Computed values

| Formula | System | Functional | Remark | log10 θ_mol,eq (fractional, non-reactive) at 250 °C |
|---|---|---|---|---|
| OH-terminated amorphous HfO2 (6.7 OH nm⁻²) | (cyclopentadienyl)tris(dimethylamido)hafnium adsorbed on a full inhibitor layer of 1-hexyne (bound by BuCCH + OH* → C6H9* + H2O; 5.0 per nm²), less one molecule per cell,, 1.19 nm² cell, gas at 10 Pa | transition-state theory on HSE06-D3(BJ)//r²SCAN+rVV10 | not checked against measurements; one patch of a glass that a learned potential made; with estimated vibrations | -8.2 |